Simulation summary

freestanding (001)-oriented antipolar Pbca Hf0.5Zr0.5O2 thin film with a thickness of 6 cation layers, indexed with a 10.0 × 5.2 × 5.1 Å unit cell, Hf and Zr alternating plane by plane, unpassivated faces, 2 Y at Hf sites plus 1 vacant O site per 53 Å² cell, dopants in the outermost cation layer
functional: LDA on r2SCAN+rVV10 geometries
remark: not checked against measurements; includes a lasting rearrangement of the host
solution energy relative to bixbyite Y2O3 and monoclinic HfO2: -0.377 eV per Y
change in E_vac(dopant side) − E_vac(far side) due to doping: -0.11 eV

free-standing fluorite (Fm-3m) CeO2(111) slab with 6 cation layers, 1×2 cell, bare, 2 Y on Ce sites and 1 O vacancy per 102 Å² cell, dopants in the middle layers
functional: r2SCAN on r2SCAN+rVV10 geometries
remark: not checked against measurements
solution energy (taking up bixbyite Y2O3 and giving off fluorite CeO2): 0.335 eV per Y
unsigned change in vacuum-level step relative to the undoped film: 0.12 eV

m-ZrO2 (111) slab in vacuum (P21/c, 6 cation layers), bare slab, 2 Y_Zr + 1 V_O per 49 Å² cell, Y in the topmost cation layer
functional: PBEsol on r2SCAN+rVV10 geometries
remark: not checked against measurements
solution energy relative to bixbyite Y2O3 and monoclinic ZrO2: -0.158 eV per Y
change in E_vac(dopant side) − E_vac(far side) due to doping: -0.27 eV

substrate-free HfO2 film 6 cation layers thick, cut parallel to the (101) plane of the tetragonal P42/nmc crystal, Miller indices referred to the 3.6 × 3.6 × 5.2 Å cell, 2 H2O per face, 2 Y_Hf + 1 V_O per 45 Å² surface cell, dopants in the middle layers
functional: LDA on r2SCAN+rVV10 geometries
remark: not checked against measurements; the doped film is only metastable
solution energy relative to bixbyite Y2O3 and monoclinic HfO2: -0.480 eV per Y